First-principles data

Formula	Space group	Functional	Result
delafossite CuRhO2	R-3m	DFT-r2SCAN	Raman shift Δν̃ of the most intense peak 657 cm-1; integrated intensity of the strongest Raman line as a percentage of the total 55; scattering efficiency of the strongest Raman line 3000 ×10⁻⁹ per cm per sr; total Raman scattering efficiency S 5400 ×10⁻⁹ per cm per sr; mean optical dielectric constant 9.72
CuGaSeS	Cc	DFT-r2SCAN	Raman shift Δν̃ of the most intense peak 220 cm-1; integrated intensity of the strongest Raman line as a percentage of the total 42; scattering efficiency of the strongest Raman line 6400 ×10⁻⁹ per cm per sr; total Raman scattering efficiency S 15000 ×10⁻⁹ per cm per sr; mean optical dielectric constant 8.35
ScAsO3	R3m	DFT-r2SCAN	Raman shift Δν̃ of the most intense peak 566 cm-1; integrated intensity of the strongest Raman line as a percentage of the total 22; scattering efficiency of the strongest Raman line 110 ×10⁻⁹ per cm per sr; total Raman scattering efficiency S 500 ×10⁻⁹ per cm per sr; mean optical dielectric constant 3.75
Cs3B6H12Se4Br	P63mc	DFT-r2SCAN	Raman shift Δν̃ of the most intense peak 2489 cm-1; integrated intensity of the strongest Raman line as a percentage of the total 17; scattering efficiency of the strongest Raman line 150 ×10⁻⁹ per cm per sr; total Raman scattering efficiency S 910 ×10⁻⁹ per cm per sr; mean optical dielectric constant 3.08
Pb3Zr2TiO9	Cm	DFT-r2SCAN	Raman shift Δν̃ of the most intense peak 598 cm-1; integrated intensity of the strongest Raman line as a percentage of the total 12; scattering efficiency of the strongest Raman line 210 ×10⁻⁹ per cm per sr; total Raman scattering efficiency S 1800 ×10⁻⁹ per cm per sr; mean optical dielectric constant 5.65
Ca2Ti7O16	R-3	DFT-r2SCAN	Raman shift Δν̃ of the most intense peak 262 cm-1; integrated intensity of the strongest Raman line as a percentage of the total 17; scattering efficiency of the strongest Raman line 370 ×10⁻⁹ per cm per sr; total Raman scattering efficiency S 2200 ×10⁻⁹ per cm per sr; mean optical dielectric constant 6.17
Na4CdP2	R-3m	r2SCAN+rVV10 and r2SCAN	Raman shift Δν̃ of the most intense peak 334 cm-1; integrated intensity of the strongest Raman line as a percentage of the total 73; scattering efficiency of the strongest Raman line 1900 ×10⁻⁹ per cm per sr; total Raman scattering efficiency S 2600 ×10⁻⁹ per cm per sr; mean optical dielectric constant 5.33
Heusler Ru2HfSn	Fm-3m	DFT-r2SCAN	Raman shift Δν̃ of the most intense peak 222 cm-1